Calculated properties

Compound	Symmetry	Method	Remark	Result
InSb2S4F	C2/m	r²SCAN+rVV10	-	In–F nearest-neighbor distance 2.25 Å; Sb–S nearest-neighbor distance 2.47 Å; In–S nearest-neighbor distance 2.49 Å
KLiRhCl₆	P312	hybrid DFT (HSE06)	-	maximum absolute local magnetic moment on Rh (atomic-sphere integration) 0.65 μB
Ce₃NiPt₂InSn₂	Amm2	DFT (r2SCAN)	-	N(E_F) with SOC 1.19 per eV per atom
Nb₃Cu₄Si₄	Immm	DFT (r2SCAN)	-	imaginary part of the interband dielectric function at 3 eV 21; imaginary part of the interband dielectric function at 5 eV 11
La₅AgSn₂	I4/mmm	DFT (r2SCAN)	-	imaginary part of the interband dielectric function at 3 eV 11; imaginary part of the interband dielectric function at 5 eV 7.2
CsBiMgSe₃	P2₁/m	r²SCAN with spin–orbit coupling	-	valence-band spin splitting 0.00 meV; linear-in-k valence-band spin-splitting parameter 0.00 eV Å; conduction band spin-splitting energy 0.00 meV; CB spin-splitting coefficient α 0.00 eV Å
K₂PuSnBr₈	P2/m	r²SCAN+rVV10	-	absolute value of the spin moment μ_S at the Pu site (SOC included) 4.15 μB
GaAl₃N₄	Pmn2₁	DFT (r2SCAN)	-	B/G 1.63; P-wave velocity V_P 9.68 km/s; shear-wave speed c_s 5.63 km/s; mean sound speed 6.24 km/s; Debye temperature 845 K; minimum lattice thermal conductivity κ_min 2.4 W/mK
Er₃CoSi₃	C2/m	DFT (r2SCAN)	-	average Bader charge of Er 1.45 e; average Bader charge of Co -0.65 e; average Bader charge of Si -1.23 e
antimony triselenide	P2₁/m	r²SCAN+rVV10 shifted to the HSE06 gap	-	calculated blueshift of the absorption onset from the bandgap 0.35 eV; energy at which direct absorption first reaches 10 per micrometre 1.38 eV; optical absorption coefficient for vertical transitions at a wavelength of 589 nm 47 per μm; ideal PCE at 0.5 μm absorber thickness (direct transitions only) 11.6 %
Cs₃Ho₃US₈	R3̄m	hybrid DFT (HSE06)	4f levels left out	calculated bandgap 2.62 eV
Y₃CTe₂	Immm	r²SCAN+rVV10	-	imaginary part of the interband dielectric function at 0.5 eV 2.5; imaginary part of the interband dielectric function at 0.75 eV 3.9; imaginary part of the interband dielectric function at 1 eV 0.46; imaginary part of the interband dielectric function at 1.25 eV 0.55; imaginary part of the interband dielectric function at 1.5 eV 1.1; imaginary part of the interband dielectric function at 2 eV 4.7